Computed values

low-density amorphous InGaZnO4 (4.75 g/cm³), O atom (bonded to 1 In, 1 Ga and 1 Zn; 3.86 Å from the defect) at interstitial H (charge -1; as a hydroxyl; nearest metals Ga at 2.3 Å, Zn at 2.4 Å, In at 2.6 Å, Zn at 2.9 Å and In at 3.0 Å) by LAK on r²SCAN geometries (remark: such values missed their lab check; a learned potential made the glass; metals trap two of the electrons, and in HSE06 such forms are almost never as stable as charge +1) => electric quadrupole coupling constant C_Q of the O-17 nucleus 4.40 MHz